{"formula": "Y3ZnAl3Si2", "sg": "P-62m, #189", "xc": "HSEsol", "density of electronic states g(E) within roughly 0.2 eV on either side of the Fermi level [states/eV per atom]": 0.278}
{"formula": "La2AuGe", "sg": "Fm-3m, #225", "case": "on the lattice of La2ZnGe", "xc": "AM05", "density of electronic states g(E) within roughly 0.2 eV on either side of the Fermi level [states/eV per atom]": 1.088, "mean magnitude of the group velocity on the Fermi surface [10⁵ m/s]": 2.631}
{"formula": "RuPtAgAl3", "sg": "Amm2, #38", "xc": "r2SCAN", "density of electronic states g(E) within roughly 0.2 eV on either side of the Fermi level [states/eV per atom]": 0.455, "Drude ħω_p (rms average over x, y and z) [eV]": 4.461, "(ρλ)_avg over directions [10⁻¹⁶ Ω m²]": 12.92}
{"formula": "Nb2W3Co4", "sg": "P-3m1, #164", "xc": "HSE12s", "density of electronic states g(E) within roughly 0.2 eV on either side of the Fermi level [states/eV per atom]": 0.435, "spin polarization ratio near the Fermi energy [%]": 14.59, "largest on-site spin moment [Bohr magnetons]": 2.119}
{"formula": "TiIrCu", "sg": "I4mm", "case": "on the lattice of TiNiCu", "xc": "LDA", "density of electronic states g(E) within roughly 0.2 eV on either side of the Fermi level [states/eV per atom]": 0.322, "mean magnitude of the group velocity on the Fermi surface [10⁵ m/s]": 2.811, "Drude ħω_p (rms average over x, y and z) [eV]": 2.500, "ħω_p,ab [eV]": 2.744, "ħω_p,c [eV]": 1.920, "(ρλ)_avg over directions [10⁻¹⁶ Ω m²]": 33.59}
{"formula": "WC-type zirconium monotelluride", "case": "+1.6% biaxial strain in the (10-10) plane", "xc": "LDA", "density of electronic states g(E) within roughly 0.2 eV on either side of the Fermi level [states/eV per atom]": 0.133, "total energy per atom referenced to zero strain [meV/atom]": 6.965, "mean in-plane stress σ∥ (positive = tensile) [GPa]": 3.044}
{"formula": "PtAg2", "sg": "Cmcm, #63", "xc": "TM", "density of electronic states g(E) within roughly 0.2 eV on either side of the Fermi level [states/eV per atom]": 0.300}
{"formula": "ZrWN", "sg": "P31m", "xc": "HSEsol", "density of electronic states g(E) within roughly 0.2 eV on either side of the Fermi level [states/eV per atom]": 0.244}
{"formula": "WMoIrPt", "sg": "Pmmm", "xc": "optPBE-vdW", "density of electronic states g(E) within roughly 0.2 eV on either side of the Fermi level [states/eV per atom]": 0.638, "mean magnitude of the group velocity on the Fermi surface [10⁵ m/s]": 4.638}
{"formula": "niobium metal", "sg": "Fddd, #70", "xc": "AM05", "density of electronic states g(E) within roughly 0.2 eV on either side of the Fermi level [states/eV per atom]": 1.116, "mean magnitude of the group velocity on the Fermi surface [10⁵ m/s]": 5.551}
{"formula": "Mg3Ir2RhAl3", "sg": "P-62m, #189", "xc": "LDA", "density of electronic states g(E) within roughly 0.2 eV on either side of the Fermi level [states/eV per atom]": 0.381}
{"formula": "TaTiW6", "sg": "Cmmm", "xc": "r²SCAN-L", "density of electronic states g(E) within roughly 0.2 eV on either side of the Fermi level [states/eV per atom]": 0.605}
{"formula": "Ca2La4Sn2ON", "sg": "I4/mmm", "xc": "PBEsol+SOC", "density of electronic states g(E) within roughly 0.2 eV on either side of the Fermi level [states/eV per atom]": 0.677}
{"formula": "TaPd2", "sg": "Cmcm, #63", "case": "-0.8% biaxial strain in the (001) plane", "xc": "r2SCAN", "density of electronic states g(E) within roughly 0.2 eV on either side of the Fermi level [states/eV per atom]": 0.440}
{"formula": "VRuIr6", "sg": "P4/mmm", "xc": "LDA (VWN)", "density of electronic states g(E) within roughly 0.2 eV on either side of the Fermi level [states/eV per atom]": 0.887}
{"formula": "LuScGe2", "sg": "Amm2, #38", "xc": "MS-B86bl", "density of electronic states g(E) within roughly 0.2 eV on either side of the Fermi level [states/eV per atom]": 0.454, "mean magnitude of the group velocity on the Fermi surface [10⁵ m/s]": 5.089}
{"formula": "delta′-dititanium nitride", "sg": "I41/amd, #141", "case": "+2% biaxial strain in the (001) plane, other dimensions held", "xc": "PBEsol", "density of electronic states g(E) within roughly 0.2 eV on either side of the Fermi level [states/eV per atom]": 0.446, "total energy per atom referenced to zero strain [meV/atom]": 15.59, "mean in-plane stress σ∥ (positive = tensile) [GPa]": 9.581}
{"formula": "RhIn2", "sg": "I4/mcm, #140", "xc": "LDA (VWN)", "remark": "doubtful", "density of electronic states g(E) within roughly 0.2 eV on either side of the Fermi level [states/eV per atom]": 0.530}
{"formula": "TaMo5", "sg": "C2/m", "xc": "SCAN", "density of electronic states g(E) within roughly 0.2 eV on either side of the Fermi level [states/eV per atom]": 0.469}
{"formula": "Rh2ZnIn", "sg": "P4/mmm, #123", "case": "+1% biaxial strain in the (110) plane", "xc": "HISS", "density of electronic states g(E) within roughly 0.2 eV on either side of the Fermi level [states/eV per atom]": 0.243, "mean magnitude of the group velocity on the Fermi surface [10⁵ m/s]": 8.382, "total energy per atom referenced to zero strain [meV/atom]": 3.167, "mean in-plane stress σ∥ (positive = tensile) [GPa]": 3.340}
{"formula": "MgScHf", "sg": "I4mm, #107", "xc": "HSE06", "density of electronic states g(E) within roughly 0.2 eV on either side of the Fermi level [states/eV per atom]": 0.414, "mean magnitude of the group velocity on the Fermi surface [10⁵ m/s]": 4.531}
{"formula": "Fe2O5", "sg": "C2/m, #12", "case": "on the lattice of Ru2O5", "xc": "HSE03", "density of electronic states g(E) within roughly 0.2 eV on either side of the Fermi level [states/eV per atom]": 0.097, "spin polarization ratio near the Fermi energy [%]": 65.59, "largest on-site spin moment [Bohr magnetons]": 3.382}
{"formula": "YRhIn2", "sg": "Cmcm", "xc": "rev-vdW-DF2", "remark": "doubtful", "density of electronic states g(E) within roughly 0.2 eV on either side of the Fermi level [states/eV per atom]": 0.562}
{"formula": "Co4HfNbSi4", "sg": "Cmmm, #65", "case": "+2.4% uniaxial strain along [100], other dimensions held", "xc": "optB86b-vdW", "density of electronic states g(E) within roughly 0.2 eV on either side of the Fermi level [states/eV per atom]": 0.537}